Calculated properties

- orthorhombic ordered Ge$_{0.5}$Si$_{0.5}$O$_{2}$ (space group Cmmm, orthorhombic), temperature: 300, grain: 20, mass of: Si, mass: 72.6: Boltzmann equation in r²SCAN, with Si's mass set to 72.6 average lattice thermal conductivity at 300 K (BTE, r2SCAN) with the atomic mass of one element changed 48.95 W/m·K, phonon thermal conductivity κ$_{ph}$ in the highest-κ direction at 300 K, from the Boltzmann equation with r2SCAN and a modified mass for one element 63.92 W/m·K, smallest principal component of the lattice thermal conductivity tensor at 300 K from the Boltzmann transport equation with r²SCAN and a modified mass for one element 37.90 W/m·K, lattice thermal conductivity anisotropy κ$_{max}$/κ$_{min}$ at 300 K with one element's mass changed (BTE, r2SCAN) 1.69, orientationally averaged lattice thermal conductivity κ$_{l}$ at 300 K with monoisotopic elements and mass substitution on one species (Peierls–Boltzmann equation, r2SCAN) 50.82 W/m·K, mean relative phonon linewidth at 300 K (BTE, r2SCAN, one element's mass changed) 0.79 %
- tetragonal PdH$_{4}$ (space group I4/mmm, tetragonal): DFT-r2SCAN density 5.38 g/cc, formation energy ΔE$_{cp}$ relative to the most competing phases 475 meV/atom, cohesive energy per atom 2.25 eV per atom, D(E$_{F}$) 0.11 per eV per atom
- monoclinic Tl$_{4}$SiS$_{4}$ (space group Cc, monoclinic): HSEsol calculated bandgap 2.42 eV; vs measured: Tl4SiS4 (phase not stated): band gap = 2.2 eV
- monoclinic LuB$_{3}$O$_{6}$ (space group Cc, monoclinic): G0W0 from r²SCAN (with r²SCAN's spin-orbit coupling added) calculated lowest direct G₀W₀ quasiparticle gap including SOC 8.32 eV, calculated E$_{g}$,dir − E$_{g}$ (G0W0+SOC) 0.11 eV
- tetragonal CuFe$_{2}$InSe$_{4}$ (space group I$\bar{4}$2m, tetragonal): DFT-r2SCAN maximum on-site magnetic moment 3.27 μB, saturation magnetisation μ_0M_s 0.00 T, energy of the lowest non-ferromagnetic order relative to the ferromagnetic state -152 meV per magnetic atom
- orthorhombic ordered Sn$_{0.5}$Ge$_{0.5}$O$_{2}$ (space group Cmmm, orthorhombic): DFT-r2SCAN shear modulus μ 118 GPa, elastic modulus 302 GPa
- cubic Hf$_{3}$SiO$_{8}$ (space group P$\bar{4}$3m, cubic): DFT-r2SCAN calculated bandgap 4.81 eV
- tetragonal Sm$_{3}$Cu$_{2}$O$_{6}$ (space group I4/mmm, tetragonal): DFT-r2SCAN reflectivity difference ΔR between polarisations at λ = 633 nm 11 points, average interband ε$_{2}$ from 800 to 2500 nm 0.0, volume-normalized absorption cross-section of a small spherical particle in water, averaged over λ = 700–1350 nm 19.7 μm² per μm³, volume-normalized absorption cross-section of a small spherical particle in water, averaged over λ = 400–700 nm 4.6 μm² per μm³
- Lu3Al(TeO6)(BO3)2 (space group R3): DFT-HSE06 net spin moment 0.00 μB per atom
- hexagonal scandium monoselenide (space group P6$_{3}$/mmc, hexagonal), spin-orbit: if heavy: phonons alone in r²SCAN, at 300 K phonon-limited electrical resistivity at 300 K (r2SCAN, including any spin-orbit correction) 67.11 μΩ cm, electron MFP at 300 K (r²SCAN, incl. SOC correction if any) 5.1 nm
- tetragonal Mg$_{3}$Ir$_{2}$ (space group I4/mmm, tetragonal): DFT-PBEsol compression modulus 106 GPa
- Gd2Ta2O5N2 (space group I4122): r²SCAN with the gap of HSE06, with independent particles k (film, λ = 193 nm) 1.06, real part of the film's complex refractive index at 193 nm 2.35